Calculated properties

formula	space group	method	remark	alloy formation enthalpy from the P2/c parent compounds ScNbO₄ and ScTaO₄ [meV per atom]
NbTaSc₂O₈	P2	PBEsol0	doubtful: it includes the strain energy of another functional's geometry	-0.173